First-principles data

r²SCAN+rVV10 run on MgTi2O2(AsO4)2 (space group P21/c) finished: energy separation to the next conduction band at the CBM = 0.20 eV, smallest separation ΔE_min to the next band for near-edge hole states = 0.00 eV, effective hole mass m_h* along the direction of smallest mass = 2.00 m_e, maximum eigenvalue of the hole effective-mass tensor = 15.84 m_e, magnitude of the exchange splitting of the valence band edge = 0.00 eV, energy separation to the next band at the valence band maximum = 0.01 eV
DFT (r2SCAN) run on IrPd12Pt12Cu7 (space group Pm-3m) finished: G = 68 GPa, elastic modulus = 184 GPa
r²SCAN+rVV10 run on Zr2Si (space group I4/mcm) finished: compression modulus = 134 GPa
DFT (r2SCAN) run on potassium molybdate (space group C2/m) finished: calculated electronic band gap = 4.79 eV